DFT results

monoclinic HfO2(-111) hydroxylated to 2.3 bridged and 2.3 terminal OH groups/nm², Cl atom (bonded to Hf of the surface) of intact adsorbed SOCl2, coverage 0.76 per nm² | r2SCAN on r2SCAN+rVV10 geometries (remark: partly dissociated, with a bond stretched by over 18%; at best metastable, as a reacted form is lower) | Bader charge of Cl (ground state) -0.56 e | Bader charge of Cl (with the core hole, counting its charge) 0.07 e | adsorbate's gain of Bader electrons with the core hole (which overstates the charge transfer) 0.24